{"formula": "BaCuZnAl", "sg": "R3m", "case": "substitutional Cd on the Al site, 1 in 8", "xc": "r2SCAN+SOC", "mean density of states in a window of roughly ±0.4 eV centred on EF [states/eV per atom]": 0.518}
{"formula": "Sc3ZrN4", "sg": "Cmmm", "xc": "PBEsol", "mean density of states in a window of roughly ±0.4 eV centred on EF [states/eV per atom]": 0.157}
{"formula": "Hf5Co2Au", "sg": "I4/mcm", "xc": "vdW-DF-cx", "mean density of states in a window of roughly ±0.4 eV centred on EF [states/eV per atom]": 0.988}
{"formula": "BaTi2AlO6", "sg": "Cm", "case": "neutral missing Ti atom (5-fold site), 30-atom cell", "xc": "PBEsol", "remark": "doubtful: the moment doesn't fit the electron count, so bands are partly filled on this k-mesh", "mean density of states in a window of roughly ±0.4 eV centred on EF [states/eV per atom]": 0.349, "DOS spin polarization near EF [%]": -11.15, "net μ_spin per cell [Bohr magnetons]": 0.587, "largest atomic spin magnetic moment [Bohr magnetons]": 0.088}
{"formula": "Ga5AlSn", "sg": "P4/mmm", "case": "neutral H interstitial defect, 28-atom cell", "xc": "LDA", "mean density of states in a window of roughly ±0.4 eV centred on EF [states/eV per atom]": 0.379}
{"formula": "Ca3GeN", "sg": "Pm-3m", "xc": "HSEsol", "mean density of states in a window of roughly ±0.4 eV centred on EF [states/eV per atom]": 0.545}
{"formula": "Fe4Pt4Ni5", "sg": "P-1", "xc": "WC", "mean density of states in a window of roughly ±0.4 eV centred on EF [states/eV per atom]": 0.857, "DOS spin polarization near EF [%]": -51.00, "largest atomic spin magnetic moment [Bohr magnetons]": 2.994}
{"formula": "VMoMn4", "sg": "F-43m", "case": "substitutional Co on the Mn site, 1 in 16", "xc": "SCAN+rVV10", "mean density of states in a window of roughly ±0.4 eV centred on EF [states/eV per atom]": 1.261}
{"formula": "NbMo", "sg": "Pm-3m", "xc": "PBEsol", "mean density of states in a window of roughly ±0.4 eV centred on EF [states/eV per atom]": 0.666}
{"formula": "TiFe4Au", "sg": "F-43m", "case": "neutral missing Ti atom, 24-atom cell", "xc": "LDA", "mean density of states in a window of roughly ±0.4 eV centred on EF [states/eV per atom]": 1.058, "DOS spin polarization near EF [%]": -13.32, "net μ_spin per cell [Bohr magnetons]": 27.95, "largest atomic spin magnetic moment [Bohr magnetons]": 1.840}
{"formula": "SrAuZn2Sn", "sg": "I4mm", "xc": "LDA", "mean density of states in a window of roughly ±0.4 eV centred on EF [states/eV per atom]": 0.382}
{"formula": "MnNi2Al4", "sg": "R-3m", "xc": "LDA", "mean density of states in a window of roughly ±0.4 eV centred on EF [states/eV per atom]": 0.588, "DOS spin polarization near EF [%]": -50.04, "largest atomic spin magnetic moment [Bohr magnetons]": 1.861}
{"formula": "6R-TaSe2", "sg": "R3m", "case": "substitutional P on the Se site (site 4 of 4), 25% P", "xc": "optB86b-vdW", "mean density of states in a window of roughly ±0.4 eV centred on EF [states/eV per atom]": 0.430}
{"formula": "MgHfPd2", "sg": "P6_3/mmc", "xc": "PBEsol", "mean density of states in a window of roughly ±0.4 eV centred on EF [states/eV per atom]": 0.591}
{"formula": "W3ReSe8", "sg": "Imm2", "case": "P substituting for Se (site 4 of 4), 1 in 16", "xc": "rVV10", "mean density of states in a window of roughly ±0.4 eV centred on EF [states/eV per atom]": 0.234}
{"formula": "V5S8", "sg": "C2/m", "case": "substitutional P on the vanadium site (site 1 of 3), 20% P", "xc": "r2SCAN", "remark": "doubtful", "mean density of states in a window of roughly ±0.4 eV centred on EF [states/eV per atom]": 0.321, "DOS spin polarization near EF [%]": 79.52}
{"formula": "Sr4Pd6Cu2SnSb7", "sg": "Imm2", "case": "far pair", "xc": "r2SCAN", "mean density of states in a window of roughly ±0.4 eV centred on EF [states/eV per atom]": 0.389}
{"formula": "NbIr3", "sg": "Pm-3m", "case": "substitutional Mg on the Ir site, 1 in 24", "xc": "EV93", "mean density of states in a window of roughly ±0.4 eV centred on EF [states/eV per atom]": 0.443}
{"formula": "kappa-phase Zr9Mo4O3", "case": "substitutional Ta on the Zr site (14-fold site), 1 in 18", "xc": "r2SCAN+D3(BJ)-ATM", "mean density of states in a window of roughly ±0.4 eV centred on EF [states/eV per atom]": 0.634}
{"formula": "FeCoPd2", "sg": "I4/mmm", "case": "neutral missing Pd atom, 32-atom cell", "xc": "r2SCAN", "mean density of states in a window of roughly ±0.4 eV centred on EF [states/eV per atom]": 0.562, "DOS spin polarization near EF [%]": -53.91, "net μ_spin per cell [Bohr magnetons]": 47.28, "largest atomic spin magnetic moment [Bohr magnetons]": 3.379}
{"formula": "Pt2Pd3", "sg": "I4/mmm", "case": "substitutional Li on the Pd site (next to 8 Pd and 4 Pt), 1 in 15", "xc": "r2SCAN", "mean density of states in a window of roughly ±0.4 eV centred on EF [states/eV per atom]": 1.439}
{"formula": "Au7In3", "sg": "P-3c1", "case": "substitutional Pd on the Au site (next to 7 Au and 3 In), 1 in 42", "xc": "PBEsol", "mean density of states in a window of roughly ±0.4 eV centred on EF [states/eV per atom]": 0.242}
{"formula": "CaRh2Si2", "sg": "I4/mmm", "xc": "HSE06", "mean density of states in a window of roughly ±0.4 eV centred on EF [states/eV per atom]": 0.249}
{"formula": "Ti5V3Al2N6", "sg": "P3m1", "case": "substitutional Bi on the Ti site (site 2 of 5), 5% Bi", "xc": "mBEEF", "mean density of states in a window of roughly ±0.4 eV centred on EF [states/eV per atom]": 0.517}
{"formula": "BaZn3Ga", "sg": "I4mm", "case": "neutral missing Ga atom, 25-atom cell", "xc": "r2SCAN+SOC", "mean density of states in a window of roughly ±0.4 eV centred on EF [states/eV per atom]": 0.460}
{"formula": "Hf2NbSb", "sg": "P4/mmm", "case": "substitutional Ti on the Nb site, 1 in 8", "xc": "HSE06", "mean density of states in a window of roughly ±0.4 eV centred on EF [states/eV per atom]": 0.517}
{"formula": "HfZrTiIn", "sg": "Pmmm", "xc": "PBEsol", "mean density of states in a window of roughly ±0.4 eV centred on EF [states/eV per atom]": 1.038, "mixing enthalpy with respect to P4/mmm HfTi2In and P4/mmm HfZr2In [meV atom⁻¹]": 8.996}
{"formula": "Nb2Zr2B3", "sg": "C2/m", "xc": "r2SCAN", "mean density of states in a window of roughly ±0.4 eV centred on EF [states/eV per atom]": 0.379, "shear modulus (VRH average) [GPa]": 104.0, "modulus of elasticity (Hill average) [GPa]": 257.5, "ν_VRH": 0.237, "speed of sound (longitudinal, polycrystalline) [km s⁻¹]": 6.896, "vt (polycrystal) [km s⁻¹]": 4.046}
{"formula": "V2Cr3", "sg": "I4/mmm", "case": "substitutional Sn on the vanadium site, 1 in 10", "xc": "rev-vdW-DF2", "mean density of states in a window of roughly ±0.4 eV centred on EF [states/eV per atom]": 0.902}
{"formula": "SrMg2Zn9", "sg": "C2/m", "case": "neutral Zn vacancy (site 2 of 3), 36-atom cell", "xc": "EV93", "mean density of states in a window of roughly ±0.4 eV centred on EF [states/eV per atom]": 0.299}
{"formula": "Y2Pt3PdGe4", "sg": "P-4m2", "xc": "HSE06", "mean density of states in a window of roughly ±0.4 eV centred on EF [states/eV per atom]": 0.391}
{"formula": "LaAu3In4", "sg": "P4/mmm", "case": "neutral In self-interstitial, 32-atom cell", "xc": "HSE12", "mean density of states in a window of roughly ±0.4 eV centred on EF [states/eV per atom]": 0.281}